First-principles data

- amorphous Ge32As7Se61: r2SCAN+rVV10 (remark: a learned potential made the glass) density ρ 4.29 g/cc
- a-Si–La–Sr–Ti–O (17.1 at.% Si, 9.7 at.% La, 6.7 at.% Sr, 3.7 at.% Ti and 62.8 at.% O): a learned potential density ρ 4.033 g/cc, atom density 67.611 atoms/nm³, average cation coordination 5.533
- a-Si–Al–Mg–O (29.3 at.% Si, 3.4 at.% Al, 1.7 at.% Mg and 65.5 at.% O): a learned potential density ρ 2.258 g/cc, atom density 67.776 atoms/nm³, average cation coordination 4.035
- a-Al–Si–Mg–O (22.5 at.% Al, 9.9 at.% Si, 7.1 at.% Mg and 60.6 at.% O): r2SCAN+rVV10 (remark: a learned potential made the glass) density ρ 2.932 g/cc, Young's modulus of elasticity 121.786 GPa, average cation CN 4.517, average bond length 1.819 Å, energy of formation ΔEf -3.107 eV atom⁻¹
- NiNbSi metallic glass (atomic ratio Ni:Nb:Si = 51:16:33): r²SCAN (remark: a learned potential made the glass) density ρ 7.308 g/cc, average atomic coordination 11.81, average bond length 2.575 Å, energy of formation ΔEf -0.424 eV atom⁻¹
- amorphous Si88La12 oxynitride with 63% N: r2SCAN+rVV10 (remark: a learned potential made the glass) density ρ 3.413 g/cc, Young's modulus of elasticity 157.168 GPa, average cation CN 4.343, average bond length 1.873 Å, energy of formation ΔEf -1.823 eV atom⁻¹
- a-Zn–In–Si–O (24.1 at.% Zn, 10.3 at.% In, 8.6 at.% Si and 56.9 at.% O): r2SCAN+rVV10 (remark: a learned potential made the glass) density ρ 5.193 g/cc, Young's modulus of elasticity 85.687 GPa, average cation CN 4.486, average bond length 1.968 Å, energy of formation ΔEf -1.971 eV atom⁻¹
- a-Si–Mg–Sc–O (21.7 at.% Si, 12.2 at.% Mg, 4.2 at.% Sc and 61.9 at.% O): a learned potential density ρ 2.625 g/cc, atom density 75.809 atoms/nm³, average cation coordination 4.419
- a-Hf–Y–Ti–Zr–O (17.5 at.% Hf, 9.8 at.% Y, 4.9 at.% Ti, 2.8 at.% Zr and 65 at.% O): r2SCAN+rVV10 (remark: a learned potential made the glass) density ρ 7.327 g/cc, Young's modulus of elasticity 142.425 GPa, average cation CN 6.411, average bond length 2.153 Å, energy of formation ΔEf -3.726 eV atom⁻¹
- a-Si–Sr–O (28.6 at.% Si, 7.1 at.% Sr and 64.3 at.% O): a learned potential density ρ 2.701 g/cc, atom density 66.207 atoms/nm³, average cation coordination 4.500
- a-Al–Mg–O (25.7 at.% Al, 17.9 at.% Mg and 56.4 at.% O): r2SCAN+rVV10 (remark: a learned potential made the glass) density ρ 3.010 g/cc, Young's modulus of elasticity 143.207 GPa, average cation CN 4.561, average bond length 1.895 Å, energy of formation ΔEf -3.123 eV atom⁻¹
- a-Zr–Ba–Ti–O (23.1 at.% Zr, 6.8 at.% Ba, 5.7 at.% Ti and 64.4 at.% O): r2SCAN+rVV10 (remark: a learned potential made the glass) density ρ 5.196 g/cc, Young's modulus of elasticity 102.970 GPa, average cation CN 6.599, average bond length 2.266 Å, energy of formation ΔEf -3.565 eV atom⁻¹